DFT results

Ag3AuBi3Cr16NaO56 (I4)
functional: DFT-HSE06
calculated band gap: 2.0 eV

BeMgN2O3Si2 (P63/mmc)
functional: DFT-r2SCAN
shear modulus: 80 GPa
Young's modulus: 188 GPa